Computed values

BiGaO2S in P4mm; DFT-PBEsol; ΔH_f: -1.28 eV/atom
Ta3VC2 in Pm; SCAN; density of states within about 0.2 eV of the Fermi energy: 0.298 states/eV per atom
Ta2NbGeSi5 in C2; DFT-PBEsol; ρ(300 K): 35.1 μΩ cm
Sn5S2Se3 in I4/mmm; DFT (r2SCAN); lowest zone-centre optic mode frequency (negative when imaginary): -87.58 cm-1
InGa2Si in Pmmm, on the lattice of InGa2Al; r2SCAN+SOC (remark: doubtful: the k-mesh, or the interpolation on it, may be too coarse); density of states within about 0.2 eV of the Fermi energy: 0.415 states/eV per atom; average Fermi velocity: 10.24 10⁵ m/s
BaSr5Mg2Ag4 in I4/mmm; DFT-PBEsol; lowest zone-centre optic mode frequency (negative when imaginary): 40.58 cm-1
MgZn5O6 in P-3m1, at 6 GPa; r2SCAN+D3(BJ)-ATM; lowest zone-centre optic mode frequency (negative when imaginary): 74.78 cm-1; average electronic part of the relative permittivity: 4.312; direction-averaged n(0): 2.076; birefringence (n_e − n_o): -0.018
TiRuAl2 in F-43m; PET-MAD-S 1.6 (machine-learned potential); bulk elastic modulus: 164 GPa
K2GaF5 in P4/mmm, on the lattice of K2AlF5; DFT-PBEsol; static dielectric constant: 6.0
Ta5Fe in P4/mmm, +2.4% biaxial strain in the (100) plane; DFT-PBEsol; V/N: 16.7 Å^3/atom
SrCa3S4 in P4/mmm; DFT (r2SCAN); lowest zone-centre optic mode frequency (negative when imaginary): 75.36 cm-1; average lattice thermal conductivity at 300 K: 11.26 W/m-K; in-plane (⊥ c) lattice thermal conductivity at 300 K: 13.05 W/m-K; c-axis κ_lat at 300 K: 7.675 W/m-K; mean κ_lat of the monoisotopic crystal at T = 300 K: 11.58 W/m-K
AgGaSn2 in P4/mmm; hybrid DFT (HSE06); ΔH_f: 0.11 eV/atom